{"formula": "orthorhombic Al4NP2As", "sg": "Amm2", "xc": "r²SCAN", "mass density [g/cm3]": 2.964, "mean nearest-neighbour distance [angstrom]": 2.155, "unit-cell parameter a [angstrom]": 3.706, "b [angstrom]": 7.466, "lattice constant c [angstrom]": 10.48, "mean first-shell distance ⟨R⟩ for the Al site [angstrom]": 2.234}
{"formula": "cubic Mg2AlNbO6", "sg": "Fm-3m", "xc": "HSE", "mass density [g/cm3]": 4.101, "mean nearest-neighbour distance [angstrom]": 2.012, "unit-cell parameter a [angstrom]": 7.538, "⟨d_NN⟩ (Mg site, 12-fold coordination) [angstrom]": 2.666}
{"formula": "orthorhombic Mg3WAs3", "sg": "Cmcm", "xc": "r²SCAN", "mass density [g/cm3]": 5.719, "mean nearest-neighbour distance [angstrom]": 2.572, "unit-cell parameter a [angstrom]": 9.994, "b [angstrom]": 10.73, "lattice constant c [angstrom]": 5.213, "⟨d_NN⟩ (As site, 6-fold coordination) [angstrom]": 2.708}
{"formula": "A15 V3Ge", "sg": "Pm-3n", "case": "-2.4% uniaxial strain along [110]", "xc": "r²SCAN", "mass density [g/cm3]": 7.089, "mean nearest-neighbour distance [angstrom]": 2.414, "min. Ge–1NN distance [angstrom]": 2.631, "maximum first-shell bond length around germanium [angstrom]": 2.653, "mean ε_trans [%]": 0.916}
{"formula": "rhombohedral In5Ga2P3As4", "sg": "R3m", "xc": "r²SCAN", "mass density [g/cm3]": 5.104, "mean nearest-neighbour distance [angstrom]": 2.528, "unit-cell parameter a [angstrom]": 4.166, "lattice constant c [angstrom]": 71.83, "⟨d_NN⟩ (As site, 4-fold coordination) [angstrom]": 2.580}
{"formula": "rhombohedral Au2AgZn", "sg": "R-3m", "xc": "GGA-PBEsol", "mass density [g/cm3]": 14.52, "mean nearest-neighbour distance [angstrom]": 2.740, "unit-cell parameter a [angstrom]": 2.894, "lattice constant c [angstrom]": 26.82, "⟨d_NN⟩ (Zn site, 12-fold coordination) [angstrom]": 2.791}
{"formula": "zinc blende ZnSe", "sg": "F-43m", "case": "-1% biaxial strain in the (110) plane", "xc": "r²SCAN", "mass density [g/cm3]": 5.340, "mean nearest-neighbour distance [angstrom]": 2.439, "min. Se–1NN distance [angstrom]": 2.439, "maximum first-shell bond length around selenium [angstrom]": 2.447, "strain perpendicular to the (110) plane [%]": 0.779, "measured": "unstrained ZnSe (cubic, F-43m): density 5.262 g/cm³ (single crystal, 298 K)"}
{"formula": "Cu3Ge", "sg": "P63/mmc", "xc": "r²SCAN", "mass density [g/cm3]": 8.825, "mean nearest-neighbour distance [angstrom]": 2.569, "unit-cell parameter a [angstrom]": 5.239, "lattice constant c [angstrom]": 4.168, "d_min(Cu–any atom) [angstrom]": 2.563, "measured": "a = 4.169, c = 7.499 Å (D0_18, phase stable above 636 C)"}
{"formula": "hexagonal LaZnAl", "sg": "P-6m2", "xc": "GGA-PBEsol", "mass density [g/cm3]": 5.578, "mean nearest-neighbour distance [angstrom]": 2.844, "unit-cell parameter a [angstrom]": 4.571, "lattice constant c [angstrom]": 3.804, "⟨d_NN⟩ (Zn site, 3-fold coordination) [angstrom]": 2.639}
{"formula": "tetragonal LuCu2O4", "sg": "I41/a", "xc": "r²SCAN", "mass density [g/cm3]": 8.277, "mean nearest-neighbour distance [angstrom]": 1.934, "unit-cell parameter a [angstrom]": 5.564, "lattice constant c [angstrom]": 9.488, "average distance d_avg from Lu to the 8 nearest atoms [angstrom]": 2.331}
{"formula": "monoclinic Ti2MoSi2", "sg": "C2/m", "xc": "r²SCAN", "mass density [g/cm3]": 5.593, "mean nearest-neighbour distance [angstrom]": 2.521, "unit-cell parameter a [angstrom]": 12.34, "b [angstrom]": 4.423, "lattice constant c [angstrom]": 2.740, "β angle of the conventional unit cell [°]": 100.3}
{"formula": "triclinic BiSb5WO12", "sg": "P1", "xc": "r²SCAN", "mass density [g/cm3]": 6.442, "mean nearest-neighbour distance [angstrom]": 1.962, "unit-cell parameter a [angstrom]": 6.832, "b [angstrom]": 6.967, "lattice constant c [angstrom]": 6.980, "average distance d_avg from Bi to the 7 nearest atoms [angstrom]": 2.562}
{"formula": "Zr2CrN", "sg": "P-3m1", "xc": "GGA-PBEsol", "mass density [g/cm3]": 6.807, "mean nearest-neighbour distance [angstrom]": 2.402, "unit-cell parameter a [angstrom]": 3.160, "lattice constant c [angstrom]": 14.01, "⟨d_NN⟩ (Zr site, 3-fold coordination) [angstrom]": 2.258}
{"formula": "orthorhombic Cu2MnTiS2Se2", "sg": "Fmm2", "xc": "HSE", "remark": "not the ground state", "mass density [g/cm3]": 4.404, "mean nearest-neighbour distance [angstrom]": 2.339, "unit-cell parameter a [angstrom]": 7.919, "b [angstrom]": 7.909, "lattice constant c [angstrom]": 10.88, "⟨d_NN⟩ (Mn site, 4-fold coordination) [angstrom]": 2.500}
{"formula": "tetragonal HfTa2O4", "sg": "I41/amd", "xc": "r²SCAN", "mass density [g/cm3]": 12.99, "mean nearest-neighbour distance [angstrom]": 2.123, "unit-cell parameter a [angstrom]": 6.721, "lattice constant c [angstrom]": 6.844, "⟨d_NN⟩ (Ta site, 6-fold coordination) [angstrom]": 2.222}
{"formula": "triclinic Mg4Sn3GeN8", "sg": "P1", "xc": "r²SCAN", "mass density [g/cm3]": 4.958, "mean nearest-neighbour distance [angstrom]": 2.005, "unit-cell parameter a [angstrom]": 5.394, "b [angstrom]": 5.811, "lattice constant c [angstrom]": 6.818, "average distance d_avg from Ge to the 4 nearest atoms [angstrom]": 1.882}